CePd2Si (Pnma): theory against experiment

### Net moment
| source | value | notes |
|---|---|---|
| r²SCAN | 0 μB/atom | calculated |
| measured | 0.275 μB | saturation moment per atom, Fe3C type |